DFT results

formula & space group & system & method & result \\
\hline
Hg2GeSiAs4 & I-4 & temperature: 300 & Boltzmann equation in PET-MAD, on a structure that the potential relaxed and DFT didn't & mean lattice thermal conductivity at 300 K by the Boltzmann equation in a learned potential 2.87 W/(m K); lattice thermal conductivity in its best direction at 300 K by the Boltzmann equation in a learned potential 2.88 W/(m K); lattice thermal conductivity in its worst direction at 300 K by the Boltzmann equation in a learned potential 2.84 W/(m K); ratio of the best direction's lattice thermal conductivity to the worst's at 300 K by the Boltzmann equation in a learned potential 1.01; mean lattice thermal conductivity with one isotope of each element at 300 K by the Boltzmann equation in a learned potential 2.89 W/(m K); mean width of the phonons, as a share of their frequency, at 300 K by the Boltzmann equation in a learned potential 1.79 % \\
hafnium molybdenum carbide (Hf₂Mo₂C₃) & R-3m & spin-orbit: if heavy & the bands' velocities (r²SCAN, with PBEsol's spin-orbit correction) & plasma energy in r2SCAN, with any correction for spin-orbit coupling 4.91 eV \\
MoSi2-type CuZr₂ & - & (112) surface & r2SCAN & surface energy 1.94 J/m² \\
TiMo₃ intermetallic & Immm & (103) surface & r2SCAN & work function 3.81 eV \\